First-principles data

At the transition-state theory on optB88-vdW//r²SCAN+rVV10 (no better than guessing on published processes) level, the initial uptake of tricarbonyl(trimethylenemethane)ruthenium with no inhibitor on clean Ta(110) compared with amorphous SiO2 with an OH density of 4.1 nm⁻² (precursor at 10 Pa) (remark: r2SCAN+rVV10 missed its lab check on sticking probabilities; first steps on ideal surfaces, not a film's selectivity; one patch of a glass that a learned potential made; the reference surface relaxed to a lower form; the slab has a lower form; this approach missed its lab check on selectivity; uptake on Ta(110) may be too high) shows an orders of magnitude by which uptake on Ta(110) is faster than on SiO2 at 150 °C of 4.6.